First-principles data

formula & symmetry & case & theory & remark & result \\
\hline
Co & P63/mmc & free-standing 0.79 nm thick (0001) film, 4 atomic layers, with 9.6 Cl atoms/nm² adsorbed in an ordered layer on the top face & r2SCAN on rescaled PBEsol geometries & this method missed its lab check on elements' work functions & mean work function φ (upper and lower surfaces) 4.80 eV \\
surface reaction MoCl₄* + H* → MoCl₃* + HCl* on the Si-terminated Mo₅Si₃(110) surface & - & - & optB88-vdW//rev-vdW-DF2 & the same calculation in rev-vdW-DF2 missed its lab check; a bond is so stretched that an adsorbate may be little more than its pieces; the barrier may be far too high, as the path may not begin at the reactant's lowest pose; the path may not begin at the reactant's pose; only an estimate, as no saddle converged; further bonds break past the saddle & E_act vs. separately adsorbed reactants 2.01 eV \\
complex-formation equilibrium Au(C₂O₄)(H₂O)₂⁺ + C₂O₄²⁻ = Au(C₂O₄)₂⁻ + 2 H₂O in aqueous medium & - & ligand, in any protonation state: oxalate & r2SCAN-D4/SMD//B3LYP-D4 with 12 explicit outer waters & the same calculation in ωB97M-V/SMD missed its lab check; the method's mean absolute error on like measurements is 2.9 log units & log10 of the complex formation constant at 25 °C 7.3 \\
the reaction Ru(C6H6)(chd)* → Ru(chd)* + C6H6* on Ru(0001) precovered with 7.5 CO per nm² & - & 1.59 nm² cell, chd: 1,3-cyclohexadiene & harmonic transition-state theory on r2SCAN+rVV10//rev-vdW-DF2 & the same calculation in rev-vdW-DF2 missed its lab check on clean surfaces' barriers; the path may rise further; only an estimate, as no saddle converged; may be too fast, as any rise to the separated fragments isn't counted & log10 kf(200 °C) in s⁻¹ 3.0; log10 kf(300 °C) in s⁻¹ 4.6; log10 kf(400 °C) in s⁻¹ 5.7 \\
SiH3CH3 adsorbed on Si-terminated CoSi2(111) precovered with 4.0 (Cp) per nm² & - & 1.49 nm² cell & RPBE//rev-vdW-DF2 & the same calculation in rev-vdW-DF2 missed its lab check on clean surfaces; the layer has a lower arrangement that the search missed; the clean surface's cell may differ in width & adsorption energy penalty vs. the clean surface (positive = weaker binding) 0.09 eV \\
beta-Ga₂O₃ & - & Ca incorporated on the Ga sublattice (Ca_Ga), Ga site with O coordination number 6 and average bond distance 2.00 Å, supercell moment 1 μB for charge 0, 0 μB for charge -1 & HISS & - & ΔQ (0/-1) 2.99 amu^½ Å; largest atomic displacement between the 0 and -1 charge states 0.24 Å \\
GaAl₃P₄ & P-43m, No. 215 & W in an interstitial position (Wᵢ), chemically ordered alloy & DD-RSH-CAM & a lower state may be missing; spin-orbit coupling matters here, and is left out; less sure for a partly filled d or f shell; a charge may not be stable; this method missed its lab check & charge-state transition level (3+/2+) referenced to the VBM 0.26 eV; charge-state transition level (3+/2+) under the CBM 2.20 eV \\
SiH3Cl adsorbed on Si-terminated NbSi2(10-12) precovered with 16.9 Nb per nm² & - & 1.53 nm² cell & rev-vdW-DF2 & this method missed its lab check on clean surfaces; an adsorbed state may be short-lived; it may split as it lands; the layer has a lower arrangement that the search missed; the layer is metastable & energy of adsorption (negative = exothermic) -2.45 eV \\
clean GaAs(110) surface after uptake of 13.3 F atoms/nm² & - & reaction HF(g) → F(surface) + 1/2 H2(g), 1.35 nm² surface cell & rev-vdW-DF2//r2SCAN+rVV10 & r2SCAN+rVV10 missed its lab check on metals; a rebuilt layer, which a real surface needn't reach & average reaction energy from zero to this coverage -0.58 eV \\
F at the grain boundary of a Σ7 (321)[-111] symmetric tilt bicrystal of fcc Ir & - & solute coverage 1.21 atoms/nm² & RPBE & the same calculation in r2SCAN missed its lab check & segregation energy at the most favorable segregation site, referenced to the lowest-energy bulk Ir site (negative means segregation is favorable) -1.54 eV \\
O vacancy with 2 N in place of 2 O beside it near the interface of Al2O3 on GaN(0001) & - & Al₂O₃/GaN interface #1 (Ga-polar, (0001)), 0.8 Å on the amorphous Al₂O₃ side & hybrid DFT (HSE06) & one site in one model; one charge is only metastable; the glass itself may hold the carrier; the defect moves or rebonds away from this site; includes a wider rearrangement of the stack; its depth differs with its charge; this method missed its lab check & 0/-2 trap level above the GaN valence band edge 3.99 eV \\
F2 adsorbed on hydroxylated bixbyite In2O3(111), with 3.4 bridging OH per nm² & - & coverage 0.56 per nm², intact & r2SCAN+rVV10 & not checked against measurements; partly dissociated, with a bond stretched by over 18%; at best metastable, as a reacted form is lower in r2SCAN+rVV10 & adsorption energy, defined as E(adsorbate/surface) − E(surface) − E(free adsorbate) -0.70 eV \\
bare cubic TaN(100), distorted & - & C atom (bonded to H and 2 C, and to Ta of the surface; C-C 1.37 to 1.48 Å, C-surface Ta 2.82 Å; one of 4 alike) of intact adsorbed benzene, coverage 0.65 per nm² & r2SCAN ΔSCF on r2SCAN+rVV10 geometries & its lab check passed, but had no case like this; the thin slab distorts; the surface is metastable, as it has a lower form; the slab is probably too thin, so it may be 0.4 eV off & C 1s BE (vs. EF, one-point calibration to experiment) 284.62 eV \\
decomposition of adsorbed RhCl(PF₃)₂ to adsorbed RhCl(PF₃) and adsorbed PF₃ on Rh(111) with 15.9 preadsorbed Zn atoms per nm² & - & surface cell area 1.57 nm² & optB88-vdW//rev-vdW-DF2 & the same calculation in rev-vdW-DF2 missed its lab check on clean surfaces' barriers; it may split as it lands; no saddle was found on the path & peak energy of the proposed reaction pathway with respect to the adsorbed reactant 1.22 eV \\
bare AlN(10-10) & - & surface Al atom (bonded to 3 N, and to N of the adsorbate; level with the adsorbate-free surface's top heavy atom; Al-N 1.80 to 1.89 Å, Al-adsorbate N 2.00 Å; one of 3 alike) beside reacted Ta(NMe2)5 (split into C8H24N4Ta (on Al and N) and C2H6N (on Al)), coverage 0.59 per nm² & r2SCAN on r2SCAN+rVV10 geometries & other products may be lower & ground-state Bader charge of Al 2.40 e; Bader charge of Al with the core hole (hole charge included) 2.68 e; spread of the Al 2p3/2 initial-state shifts across like atoms (highest minus lowest) 0.48 eV \\
bare Si₀.₅Ge₀.₅(100) with buckled dimers (p(2×2)) & - & etch step CCl4(g) → CCl2 (near the surface, with no covalent bond to it) + Cl (on 1 Ge) + Cl (on 1 Si) (CCl4 breaking its C-Cl bond), 1.22 nm² surface cell & HSE06-D3(BJ)//r2SCAN+rVV10 & not checked against measurements; one random arrangement of the alloy & E_product,min − E_reactants for the same dissociation, product bonding not necessarily as written -3.67 eV \\